DFT results

With r²SCAN+rVV10, we obtain for orthorhombic ordered BaTa$_{2}$Se$_{1.5}$S$_{2.5}$ (space group No. 26) a density of 7.29 g/cm³, an energy above competing phases of 27 meV/atom and a cohesive energy of 5.90 eV/atom.

Calculations on triclinic Ti$_{2}$CN$_{4}$ (space group No. 2) with r²SCAN+rVV10 yield a density of 3.14 g/cm³, an energy above competing phases of 84 meV/atom, a cohesive energy of 6.36 eV/atom and a states at Fermi level of 0.15 per eV per atom.

With r²SCAN, we obtain for tetragonal CaNi$_{5}$N$_{4}$ (space group No. 83) a density of 5.47 g/cm³, an energy above competing phases of 362 meV/atom, a cohesive energy of 4.32 eV/atom and a states at Fermi level of 0.53 per eV per atom.

With r²SCAN+rVV10, we obtain for monoclinic La$_{2}$SbO$_{5}$ (space group No. 14) (spin-restricted) a density of 6.41 g/cm³ and a cohesive energy of 6.16 eV/atom.

With r²SCAN+rVV10, we obtain for monoclinic ScSnSbS$_{5}$ (space group No. 11) a density of 3.90 g/cm³, an energy above competing phases of 23 meV/atom and a cohesive energy of 4.20 eV/atom.

Calculations on tetragonal Na$_{4}$TlNiO$_{3}$ (space group No. 123) with r²SCAN yield a density of 4.85 g/cm³, an energy above competing phases of 86 meV/atom, a cohesive energy of 3.31 eV/atom and a states at Fermi level of 0.02 per eV per atom.

In experiments on Sb2O3 (phase not stated), the cohesive energy is 4.0547 eV per atom (0 K). In experiments on Sb2O3 (valentinite, Pccn), the density is 5.79 g/cm³. With r²SCAN, we obtain for Sb2O3 (space group P212121) a density of 5.58 g/cm³, an energy above competing phases of 33 meV/atom and a cohesive energy of 4.09 eV/atom.

Calculations on orthorhombic MoPt$_{3}$P$_{5}$ (space group No. 29) with r²SCAN+rVV10 yield a density of 9.90 g/cm³, an energy above competing phases of 127 meV/atom, a cohesive energy of 5.28 eV/atom and a states at Fermi level of 0.14 per eV per atom.

Calculations on rhombohedral ScAlNb$_{2}$Te$_{6}$ (space group No. 166) with r²SCAN+rVV10 yield a density of 6.07 g/cm³, an energy above competing phases of 30 meV/atom and a cohesive energy of 4.41 eV/atom.

With HSE, we obtain for monoclinic La$_{5}$P$_{3}$Te (space group No. 12) a density of 5.57 g/cm³ and an energy above competing phases of 27 meV/atom.

With r²SCAN, we obtain for Ca3Ru (space group R-3c) a density of 2.79 g/cm³, a cohesive energy of 2.92 eV/atom and a states at Fermi level of 0.628 per eV per atom.

With r²SCAN+rVV10, we obtain for tetragonal ordered In$_{0.25}$Ga$_{0.75}$Sb (space group No. 113) a density of 5.64 g/cm³, an energy above competing phases of 5 meV/atom and a cohesive energy of 3.07 eV/atom.

Calculations on PdZrF8 (space group P-1) with r²SCAN+rVV10 yield a density of 4.46 g/cm³, an energy above competing phases of 25 meV/atom and a cohesive energy of 4.46 eV/atom.

With r²SCAN, we obtain for rhombohedral Ta$_{2}$MnFe$_{3}$ (space group No. 166) a density of 12.04 g/cm³, an energy above competing phases of 18 meV/atom, a cohesive energy of 5.61 eV/atom and a states at Fermi level of 0.73 per eV per atom.

With r²SCAN, we obtain for monoclinic Y$_{3}$FeNi (space group No. 12) a density of 5.38 g/cm³, an energy above competing phases of 82 meV/atom, a cohesive energy of 4.42 eV/atom and a states at Fermi level of 0.76 per eV per atom.

With r²SCAN, we obtain for tetragonal IrBeAl (space group No. 107) a density of 10.59 g/cm³, an energy above competing phases of 135 meV/atom, a cohesive energy of 5.54 eV/atom and a states at Fermi level of 0.36 per eV per atom.